First-principles data

Task: estimate the r2SCAN+U result for orthorhombic Mg1 Mn1 O4 V1 [C2221].
Answer: net magnetization 0.00 μ_B/atom